Calculated properties

Pd6TeS5 (R32) was studied in MS-PBEl (remark: doubtful: it includes the strain energy of another functional's geometry), where its ΔH_mix relative to PdTe (P63/mmc) and PdS (P63/mmc) equals 25.63 meV atom⁻¹.